Calculated properties

Task: estimate the r²SCAN result for Fe4In [I4/m].
Answer: volume 13.6 Å³ per atom